crystal & case & theory & remark & result \\
\hline
clean surface of amorphous HfO2 & etch step Cl2(g) → Cl (on 1 Hf and 1 O) + Cl (on 1 Hf) (Cl2 breaking its Cl-Cl bond), simulation cell with a 1.19 nm² cross-section parallel to the surface & r²SCAN+rVV10 & one patch of a glass that a learned potential made & Cl–Cl distance at the saddle point, bond broken by the reaction 2.04 Å; lower bound on the imaginary-mode wavenumber of the transition state 45 cm⁻¹ \\
monolayer MoS2 & etch step Cl2(g) → Cl (held as an anion, near the surface but with no covalent bond to it) + Cl (on 1 S) (Cl2 breaking its Cl-Cl bond), 1.40 nm² cell & r²SCAN+rVV10 & - & Cl–Cl distance at the saddle point, bond broken by the reaction 3.25 Å; lower bound on the imaginary-mode wavenumber of the transition state 89 cm⁻¹ \\
Si(100)-(2×1), with one Cl on each dimer atom & etch step Cl2(g) → Cl (held as an anion, near the surface but with no covalent bond to it) + Cl (on the site's own Si and its neighbour Ge), with the surface's Si-Ge (the named bond) parted (the first reaction of Cl2 near the Si-Ge dimer bond of (*Ge)2(*GeCl)SiCl; Ge in place of three of the site's Si neighbours), 1.18 nm² cell & r²SCAN+rVV10 & - & Cl–Cl distance at the saddle point, bond broken by the reaction 2.11 Å; lower bound on the imaginary-mode wavenumber of the transition state 77 cm⁻¹ \\
bare rutile SnO2(110) & etch step Cl2(g) → Cl (on 1 O) + Cl (on 1 Sn) (Cl2 breaking its Cl-Cl bond), 1.29 nm² cell & r²SCAN+rVV10 & sensitive to the slab's thickness & scissile Cl–Cl bond length in the transition-state geometry 2.19 Å \\